Simulation summary

- magnesium nickel oxide (Mg$_3$NiO$_4$) (Pm$\bar{3}$m): r²SCAN+U+rVV10 magnetic moment per atom 0.00 μB per atom
- hexagonal ErGaO$_3$: r2SCAN volume per atom 12.0 Å³/atom